First-principles data

C12H7Cl4NO2S (space group P-1, no. 2)
functional: r²SCAN+rVV10
average Bader charge of C: 0.06 e
average Bader charge of H: 0.17 e
average Bader charge of O: -1.39 e
average Bader charge of N: -1.46 e
average Bader charge of S: 3.20 e
average Bader charge of Cl: -0.22 e